Computed values

Calculations on the etch step (*O)3SiF + H2O(g) → (*O)2SiF(OH) + *OH (H2O breaking the Si-O back bond; once the site has reacted with 1 HF) on bare α-quartz SiO2(0001), dangling bonds closed as Si–O–Si bridges (1.44 nm² cell) with rev-vdW-DF2//r2SCAN+rVV10 (remark: r2SCAN+rVV10 missed its lab check on barriers) yield an E_a (from the adsorbed state) of 1.19 eV, an E_TS (relative to separated reactants) of 0.94 eV, a backward activation energy E_a,b of 0.86 eV and a largest energy rise from any state to a later one on the reaction profile (overall barrier) of 1.19 eV.